Task: estimate the DD-PBE0 on HSE06 geometries result for the nitrogen–oxygen complex (N_{Si}–O_{i}) in c-Si (0 charge state, S = 1/2, symmetry close to C1).
Answer: net spin on all the N atoms 0.06 electrons, net spin on all the O atoms 0.01 electrons and net spin on all the Si atoms 0.94 electrons

Task: estimate the DFT-HSE06 result for α-Ta (r²SCAN geometry).
Answer: product ρλ of resistivity and mean free path (constant mean free path) 4.47 ×10⁻¹⁶ Ω m²

Q: What does RPBE give for S at the Σ7 (321)[-111] symmetric tilt grain boundary in fcc Rh (one solute atom per 0.81 nm²) (remark: only its sign in r2SCAN was checked against measurements; a lower, rearranged form isn't counted)?
A: The Rice-Wang change in the work of separation per solute atom (negative if embrittling) (solute left where the cleavage finds it) is -1.80 eV.

Q: What does r²SCAN with spin–orbit coupling give for LiC6 (lithium carbide) [#191] (remark: not checked against measurements)?
A: The Fermi surface area summed over both spins is 24.2 Å⁻², the mean Fermi velocity is 8.98 ×10⁵ m/s and the density of states at the Fermi level is 0.153 states/(eV atom).

Q: What does optB88-vdW//rev-vdW-DF2 give for CoCl2* + SiH3* -> CoCl* + SiH3Cl* on Si-terminated CoSi2 (111) (remark: the same calculation in rev-vdW-DF2 missed its lab check; only an estimate, as no saddle converged; further bonds break past the saddle; the top lies below the separated reactants or products)?
A: The activation barrier from the separately adsorbed reactants is 0.55 eV.

Task: estimate the transition-state theory on rev-vdW-DF2//r²SCAN+rVV10 result for the reaction AsH3(g) → AsH2* + H* (dissociative adsorption) at the two atoms of one dimer (bare As and bare As) on clean GaAs(001)-β2(2×4) (the dimer is a top one, 2.55 nm² cell) (remark: r2SCAN+rVV10 missed its lab check on barriers; a higher saddle may lie on the way).
Answer: log10 of the rate of crossing the barrier in s⁻¹ (from the gas at 1 Torr, per free site, 400 °C) -7.8, log10 of the rate of crossing the barrier in s⁻¹ (from the gas at 1 Torr, per free site, 550 °C) -5.6 and log10 of the rate of crossing the barrier in s⁻¹ (from the gas at 1 Torr, per free site, 700 °C) -4.1

Task: estimate the RPBE//r²SCAN+rVV10 result for the reaction Cl(g) → Cl(surface) on bare Pt(111) following chlorine adsorption, 3.7 × 10¹⁴ cm⁻² Cl added (0.80 nm² surface cell) (remark: r2SCAN+rVV10 missed its lab check; r2SCAN+rVV10's magnetism here may be an artefact).
Answer: mean reaction energy (from zero up to this coverage) -2.21 eV

Q: What does PBE0-D3(BJ)//ωB97X-D3(BJ) give for the gas-phase oxidative addition Mo(CH2CHCH2)Cp(CO) + HCl → MoH(CH2CHCH2)CpCl(CO) (remark: the same calculation in ωB97M-V missed its lab check on activation energies; part of the path wasn't followed, so the barrier may be higher)?
A: The activation enthalpy at 298 K (from separated reactants, singlet path) is -49.5 kJ/mol.

Task: estimate the ωB97X-D3(BJ) result for gaseous SiMeI⁺ (doublet, cation of: iodo(methyl)silicon).
Answer: Si-C distance 1.847 Å, Si-I distance 2.317 Å and C-Si-I angle 121 degrees

Q: What does ωB97M-V//ωB97X-D3(BJ) give for gaseous WO(NH2)2 (name: diamidooxotungsten)?
A: The change in the cation's energy on relaxing from the neutral's geometry is -0.08 eV.

Task: estimate the ωB97X-D3(BJ) result for gaseous Al(NMe3)⁺ (singlet, cation of: (trimethylamine)aluminium).
Answer: zero-point energy 3.354 eV

Task: estimate the r²SCAN on r²SCAN+rVV10 geometries result for a C atom (in C4H12N2Sn; bonded to 3 H and N; one of 4 alike) of the adsorbed product of the step O-H* + O-Sn(NMe2)3* → (O)2Sn(NMe2)2* + HNMe2 (earlier: Sn(NMe2)4 binds at O-H and loses NMe2 as HNMe2) on amorphous SiO2 bearing 4.1 OH groups per square nanometer (θ = 0.69 nm⁻²) (remark: one small patch, and a learned potential made the glass; the surface is metastable, as it has a lower form; the product may have lower forms).
Answer: Bader charge of C (ground state) 0.38 e, Bader charge of C (with the core hole, counting its charge) -0.77 e, adsorbate's gain of Bader electrons with the core hole (which overstates the charge transfer) 0.12 and range of the initial-state C 1s shifts over the like atoms (highest less lowest) 0.30 eV

Task: estimate the optB88-vdW//rev-vdW-DF2 result for the reaction Si2Cl6* → 2 SiCl3* on Si-terminated hexagonal MoSi2(10-11) (remark: the same calculation in rev-vdW-DF2 missed its lab check; a lower path, on which other bonds change too, may exist; only an estimate, as no saddle converged).
Answer: activation barrier from the adsorbed reactant 1.35 eV and energy of the transition state relative to the gas-phase reactant 0.63 eV

Task: estimate the DFT-r2SCAN result for rock salt-type GaN:Sc (41.7% of cations) (stress-free, Ga28Sc20N48 SQS supercell, one configuration) (remark: the same calculation in r2SCAN+rVV10 missed its lab check).
Answer: energy relative to the wurtzite phase 250.6 meV per formula unit

Task: estimate the optB88-vdW//r²SCAN+rVV10 result for the reaction [C6H6N]* + MoO2Cl2 → Cl* + [C6H6N]MoO2Cl at a full inhibitor layer of aniline (bound by aniline + OH* → C6H6N* + H2O; 4.2 per nm²) on amorphous HfO2 surface bearing 6.7 OH groups per nm² (1.19 nm² supercell) (remark: not checked against measurements; one patch of a glass that a learned potential made).
Answer: reaction energy (from the separated reactants to the separated products) -0.08 eV

Q: What does TASK on r²SCAN+rVV10 geometries give for hexagonal 2H-MoTe2 (P63/mmc) with Te sites 2.08% occupied by As (5.4×10²⁰ dopants/cm³) (ordered uncharged dopants in a bulk layered crystal, r2SCAN+rVV10-optimized lattice of the undoped material, spin-orbit effects ignored) (remark: the same calculation in HSE06 missed its lab check)?
A: The rise of the absorption edge (undoped host with as many holes in rigid bands) is 0.100 eV, the optical effective mass (undoped host with as many holes in rigid bands) is 1.13 m_e and the unscreened plasma energy (undoped host with as many holes in rigid bands) is 0.813 eV.